Within LDA, ScB<sub>3</sub>As<sub>4</sub> (space group P-4m2) is found to have a formation energy of -0.06 eV/atom.
Within PBEsol, ScTi (space group P-3m1) (2 + 2 superlattice) (remark: doubtful) is found to have a magnetic moment of 0.09 μB/atom.